GGA-PBEsol gives RuCu3 in Cmmm (remark: without LO-TO splitting) a maximum zone-center phonon frequency (no LO-TO splitting) of 273 cm^-1.
r²SCAN gives Mn$_{2}$CoSn in F$\bar{4}$3m a DOS within ~0.2 eV of E$_{F}$ of 0.227 states/eV per atom and a Fermi-surface average of v$_{F}$ of 7.611 10⁵ m/s.
r²SCAN gives Sr$_{2}$AgCu in R3m a resistivity ρ at 300 K of 12 μΩ·cm.
MS0 gives LaMnNbO$_{6}$ in P312 an atomic volume of 13 Å3/atom.
In the lab, Co0.25Ni0.75 (alloy, fcc, Fm-3m) shows a saturation moment per atom of 0.876 μB (298 K). SOGGA gives L12 Ni3Co in Pm-3m a magnetization M of 0.9 μB/atom.
HISS predicts that TaPd$_{2}$ in Immm (-2.25% uniaxial strain along [001], other dimensions held) has a computed energy gap of 0.0 eV.
TASK predicts that BeZnSi2P4 in I-4 has a m$_{h}$* (harmonic average over directions) of 0.312 m_0.
GGA-PBEsol gives AgAlGeSe$_{4}$ in I$\bar{4}$ a m$_{h}$* (harmonic average over directions) of 0.295 m_0, a polycrystalline shear modulus in the Voigt-Reuss-Hill approximation of 19.42 GPa, a VRH Young's modulus of 49.47 GPa, an elastic stiffness constant C$_{11}$ of 51.97 GPa, an elastic stiffness constant C$_{12}$ of 23.81 GPa and an elastic stiffness constant C$_{13}$ of 31.10 GPa.
GGA-PBEsol predicts that Ba$_{3}$SrPt$_{4}$Ni$_{4}$ in Pmm2 has an E$_{f}$ of -0.4 eV per atom.
PET-OMat-S (machine-learned potential) gives CaCuAs in P6$_{3}$/mmc (remark: without LO-TO splitting) a maximum zone-center phonon frequency (no LO-TO splitting) of 238 cm^-1.
LDA gives LaYPdZn in F-43m a computed energy gap of 0.0 eV.
HSE predicts that PNO in Cc (+3% biaxial strain in the (001) plane) has a longest N–neighbour distance in the first coordination sphere of 1.551 Å and a relative change in the (001) interplanar spacing of -1.587 %.
GGA-PBEsol predicts that GaAl2As3 in P31m has a m$_{h}$* (harmonic average over directions) of 0.213 m_0, a polycrystalline shear modulus in the Voigt-Reuss-Hill approximation of 39.42 GPa, a VRH Young's modulus of 99.86 GPa, an elastic stiffness constant C$_{11}$ of 129.3 GPa and an elastic stiffness constant C$_{12}$ of 48.57 GPa.
BEEF-vdW gives LiYPdGe in F$\bar{4}$3m an effective mass of electrons of 0.36 m_0.
GGA-PBEsol predicts that Ag$_{2}$PbBr$_{4}$ in C2/m (+1.5% biaxial strain in the (010) plane, other dimensions held) has a wavenumber of the lowest-lying optical phonon at the Brillouin zone centre (negative if imaginary) of 12.40 cm^-1.
PBE0-1/3 predicts that Ba$_{4}$Cd$_{2}$Sb$_{3}$P in Cm has a computed energy gap of 2.0 eV.